{"formula": "Zn2SnO4 (P4122) with Si on 12.5% of the Zn sites (3.1×10²¹ cm⁻³)", "case": "periodic array of neutral dopants, site beside 4 O, at the undoped r2SCAN lattice, site symmetry 1, no spin-orbit coupling", "xc": "LAK on r2SCAN geometries", "remark": "not checked against measurements; the host is distorted throughout the cell; the valence band edge is ill-defined", "calculated ⟨E⟩ − Ev of the impurity band in the bandgap [eV]": 2.28, "calculated in-gap impurity band minimum (energy above the VBM) [eV]": 1.32, "calculated upper limit of the impurity-induced band of gap states above the valence band maximum (VBM) [eV]": 2.62, "electron occupancy of the impurity band in the bandgap [%]": 100, "fraction of the in-gap impurity band localized on Si [%]": 2, "total projected weight of the in-gap impurity states on Si's neighbors [%]": 17}